DFT results

Formula & Space group & lab value & Method & Total magnetic moment per atom [Bohr magnetons per atom] \\
\hline
lanthanum iridium iodide (La$_2$Ir$_2$I) & R-3m & - & r2SCAN+rVV10 & 0.00 \\
lithium mercury oxide (LiHgO) & C2/m & - & rev-vdW-DF2 & 0.00 \\
intermetallic Cs$_2$AuBi & Cmcm & - & r2SCAN+rVV10 & 0.00 \\
silver antimony selenide & Cmc2$_1$ & - & r2SCAN+rVV10 & 0.00 \\
MgAu2O4 & C2/c & - & r²SCAN & 0.00 \\
CaLaBe2Si2 & P-3m1 & - & GGA-PBEsol & 0.00 \\
tantalum dioxide & P-42$_1$m & - & r2SCAN+rVV10 & 0.00 \\
radium nickel palladium hydride (Ra$_2$NiPdH$_6$) & I4/mmm & - & r²SCAN & 0.00 \\
MoO3 & R-3c & - & r²SCAN & 0.00 \\
intermetallic Li$_9$Hg & P4/mmm & - & r²SCAN & 0.00 \\
antiperovskite FeNi$_3$N & - & (Fe0.25Ni0.75)4N (alloy, γ' perovskite-type, Pm-3m): saturation moment per atom = 0.678 μB (powder, 80 K, vibrating sample magnetometer) & r²SCAN & 0.86 \\
Ba$_4$Sb$_2$O & I4mm & - & r²SCAN & 0.00 \\
SrSnGe2 & P4/mmm & - & GGA-PBEsol & 0.00 \\
magnesium tantalum nitride (MgTaN$_2$) & P6$_3$/mmc & - & r²SCAN & 0.00 \\
tungsten oxytribromide & C2/m & - & r²SCAN & 0.00 \\
Rb3AuO & P63/mmc & - & r2SCAN+rVV10 & 0.00 \\